First-principles data

wurtzite GaN (space group P6_3mc, #186), Li dopant on a Ga site paired with Li in an interstitial position, charge -1, Cs symmetry, local vibrational mode: the 5th highest of 9 found about its light atoms, in a phonon gap by r2SCAN (remark: its lab check passed, but had no case like this; further local modes may be missing) -> isotope shift of the harmonic wavenumber (⁶Li in place of ⁷Li at both of the defect's Li) 8.6 cm-1
4H-SiC, Ti dopant on a Si site paired with H in an interstitial position, 4H polytype, charge -1, Cs symmetry, local vibrational mode: the highest of 3, mainly a stretch of Ti-H by r2SCAN -> change in harmonic wavenumber upon deuteration at the defect's H site -486.2 1/cm, H/D wavenumber ratio in the harmonic approximation on deuteration of the defect 1.394
ZnGaInO4 (space group P2/m, #10), N in an interstitial position, Ga and Zn ordered in rows, charge +3, C1 symmetry, local vibrational mode: the 2nd highest of 3 found about its light atoms, mainly a stretch of O-N by r2SCAN (remark: its lab check passed, but had no case like this; further local modes may be missing) -> harmonic ¹⁴N → ¹⁵N isotope shift for the defect N atom -26.1 1/cm, ¹⁶O → ¹⁸O isotope shift of the harmonic frequency for an O atom 1.28 Å from the defect N atom -21.9 1/cm
beta-Ga2O3 (space group C2/m, #12), N dopant on an O site paired with H in an interstitial position, charge 0, at a 3-fold site of O, Cs symmetry, local vibrational mode: the highest of 3, mainly a stretch of N-H by r2SCAN -> change in harmonic wavenumber upon deuteration at the defect's H site -866.7 1/cm, H/D wavenumber ratio in the harmonic approximation on deuteration of the defect 1.371, harmonic ¹⁴N → ¹⁵N isotope shift for the defect N atom -6.6 1/cm